Simulation summary

Q: What does HSE06 on r2SCAN geometries give for an O atom (bonded to 2 In and 1 Ga; 2.88 Å from the defect) at interstitial H (charge -1; as a hydroxyl; nearest metals Ga at 2.5 Å, In at 2.8 Å, Zn at 3.1 Å, Ga at 3.2 Å and Zn at 5.4 Å) in amorphous InGaZnO4 of low density (5.24 g/cm³) (remark: such values missed their lab check; a learned potential made the glass; it may ionize in a larger cell; metals trap two of the electrons, and in HSE06 such forms are almost never as stable as charge +1; includes a lasting rearrangement of the glass)?
A: The ¹⁷O C_Q is 4.24 MHz.